DFT results

Crystal; System; Functional; Remark; Enthalpy at 298 K relative to the separated reactants [kJ/mol]
intermediate of the gas-phase ligand exchange Ta((CH3)3CN)(N(CH3)2)3 + SiH2I2 → Ta((CH3)3CN)(N(CH3)2)2I + SiH2IN(CH3)2; singlet, with both the old and the new bonds; PBE0-D3(BJ)//ωB97X-D3(BJ); not checked against measurements; -41.9
an intermediate of the gas-phase ligand exchange Rh(acac)(cod) + AlI3 → Rh(cod)I + Al(acac)I2; "singlet, with both the old and the new bonds; acac: acetylacetonate, cod: 1,5-cyclooctadiene"; PBE0-D3(BJ)//ωB97X-D3(BJ); not checked against measurements; -147.3
product-side complex on the gas-phase ligand-exchange pathway from BBr3 + Al(C2H5)3 to BBr2CH2CH3 + Al(C2H5)2Br; singlet; PBE0-D3(BJ)//ωB97X-D3(BJ); not checked against measurements; -196.9
intermediate of the gas-phase silylation Mo(CH2CHCH2)Cp(CO)2 + Si2Cl6 → Mo(SiCl3)Cp(CO)2 + SiCl3CH2CHCH2; singlet, whose only reacting bonds are the old Mo-C and the new Mo-Si, off the path; r2SCAN-D4//ωB97X-D3(BJ); not checked against measurements; 96.6
pre-reactive complex for the oxidative addition reaction Co(CO)3 + CH4 → CoH(CH3)(CO)3 in the gas phase; doublet; PBE0-D3(BJ)//ωB97X-D3(BJ); not checked against measurements; 2.3
prereaction complex for the ligand exchange Ga(CH3)F2(g) + Al(CH3)3(g) → Ga(CH3)2F(g) + Al(CH3)2F(g); singlet; PBE0-D3(BJ)//ωB97X-D3(BJ); not checked against measurements; -55.4
the reactant complex of the gas-phase protolysis RuCl4 + H2O2 → Ru(OOH)Cl3 + HCl; singlet; r2SCAN-D4//ωB97X-D3(BJ); "not checked against measurements; a ground state's spin is unsure"; -55.5
the reactant complex of the gas-phase protolysis SnCl2 + (CH3)2NNH2 → Sn(CH3N(CH3)NH)Cl + HCl; singlet; ωB97M-V//ωB97X-D3(BJ); not checked against measurements; -115.0
product complex of Hf(N(CH3)2)4 + Si2H6 → Hf(N(CH3)2)3(SiH3) + SiH3N(CH3)2 (gas-phase silylation); singlet; PBE0-D3(BJ)//ωB97X-D3(BJ); not checked against measurements; -2.2
complex formed by VCl4 and SiH3N(CH3)2 in the gas phase before they exchange ligands to produce V(N(CH3)2)Cl3 and SiH3Cl; doublet; ωB97M-V//ωB97X-D3(BJ); not checked against measurements; -49.4
the reactant complex of the gas-phase abstraction Nb(CH3)3Cl2 + O → Nb(CH2)(CH3)2Cl2 + OH; triplet; PBE0-D3(BJ)//ωB97X-D3(BJ); not checked against measurements; -293.9
the product complex of the gas-phase protolysis Mo(N(CH3)2)4 + HI → Mo(N(CH3)2)3I + HN(CH3)2; singlet; ωB97M-V//ωB97X-D3(BJ); not checked against measurements; -123.1
ligand-exchange intermediate for W(CH3)3F3(g) + Al(CH3)3(g) → W(CH3)4F2(g) + Al(CH3)2F(g); singlet, with both the old and the new bonds; r2SCAN-D4//ωB97X-D3(BJ); not checked against measurements; -80.5
reactant complex of the gas-phase insertion ScCp2Cl + SiH2 → Sc(SiH2Cl)Cp2; singlet; ωB97M-V//ωB97X-D3(BJ); not checked against measurements; -102.1
pre-reactive complex for gas-phase oxygen atom transfer, RuH2(PF3)3 + N2O -> RuH2(O)(PF3)3 + N2; singlet; ωB97M-V//ωB97X-D3(BJ); not checked against measurements; -74.1
reactant complex of the gas-phase ligand exchange Ni(tmeda)Cl2 + SiH(CH3)3 → NiH(tmeda)Cl + SiCl(CH3)3; "triplet; tmeda: tetramethylethylenediamine"; ωB97M-V//ωB97X-D3(BJ); not checked against measurements; -28.5
intermediate complex in the gas-phase addition reaction of OsO4 with BCl3 giving OsO3(BCl2O)Cl; singlet, with both the old and the new bonds; PBE0-D3(BJ)//ωB97X-D3(BJ); not checked against measurements; 26.3
product-side complex on the gas-phase ligand-exchange pathway from Rh(CH2CHCH2)3 + TiCl4 to Rh(CH2CHCH2)2Cl + Ti(CH2CHCH2)Cl3; singlet; PBE0-D3(BJ)//ωB97X-D3(BJ); not checked against measurements; -23.9
ligand-exchange intermediate for TaH2F3(g) + BH3(g) → TaH3F2(g) + BH2F(g); singlet, with both the old and the new bonds; r2SCAN-D4//ωB97X-D3(BJ); not checked against measurements; -85.7
pre-reaction complex of the gas-phase protolysis Ta(NH2)2Br3 + NH3 → Ta(NH2)3Br2 + HBr; singlet; ωB97M-V//ωB97X-D3(BJ); not checked against measurements; -106.0
reactant complex of the gas-phase protolysis MoCp2Cl2 + CH3OH → Mo(CH3O)Cp2Cl + HCl; singlet; PW6B95-D3(BJ)//ωB97X-D3(BJ); not checked against measurements; -39.7
the reactant complex of the gas-phase ligand exchange YCl3 + SiH2I2 → YCl2I + SiH2ClI; singlet; r2SCAN-D4//ωB97X-D3(BJ); not checked against measurements; -60.6
intermediate of the gas-phase ligand exchange NbH3Cp2 + AlCl3 → NbH3CpCl + AlCpCl2; singlet, with both the old and the new bonds; PW6B95-D3(BJ)//ωB97X-D3(BJ); not checked against measurements; 20.5
product-side complex on the gas-phase ligand-exchange pathway from SiHCl3 + Ga(CH3)3 to SiHCl2CH3 + Ga(CH3)2Cl; singlet; ωB97M-V//ωB97X-D3(BJ); not checked against measurements; -101.1
an intermediate of the gas-phase ligand exchange Sc(MeCp)3 + AlCl3 → Sc(MeCp)2Cl + Al(MeCp)Cl2; singlet, with both the old and the new bonds; ωB97M-V//ωB97X-D3(BJ); not checked against measurements; -163.1
gas-phase RuF5 + CH3 abstraction product complex before separation into RuF4 and CH3F; quintet; PW6B95-D3(BJ)//ωB97X-D3(BJ); not checked against measurements; -265.5
product complex for the gas-phase protonolysis reaction PtF6 + CH3CH2OH → Pt(CH3CH2O)F5 + HF; triplet; ωB97M-V//ωB97X-D3(BJ); "not checked against measurements; strong spin-orbit coupling is left out"; -202.2
pre-reaction complex of the gas-phase protolysis Ta(CH3)2Cl2I + HI → Ta(CH3)Cl2I2 + CH4; singlet; PW6B95-D3(BJ)//ωB97X-D3(BJ); not checked against measurements; -10.0
reactant complex of the gas-phase oxidative addition Rh(hfac)(CO) + HCl → RhH(hfac)Cl(CO); "singlet; hfac: hexafluoroacetylacetonate"; PBE0-D3(BJ)//ωB97X-D3(BJ); not checked against measurements; -87.3
an intermediate of the gas-phase ligand exchange Ga(C2H5)3 + In(CH3)3 → Ga(C2H5)2(CH3) + In(C2H5)(CH3)2; singlet, with both the old and the new bonds, off the path; ωB97M-V//ωB97X-D3(BJ); not checked against measurements; -31.3
pre-reaction complex of the gas-phase protolysis Ti(NH2)2F2 + NH3 → Ti(NH2)3F + HF; singlet; r2SCAN-D4//ωB97X-D3(BJ); not checked against measurements; -51.8
pre-reaction complex of the gas-phase protolysis W(NH2)3Br2 + NH3 → W(NH2)4Br + HBr; doublet; PBE0-D3(BJ)//ωB97X-D3(BJ); "not checked against measurements; strong spin-orbit coupling is left out"; -62.2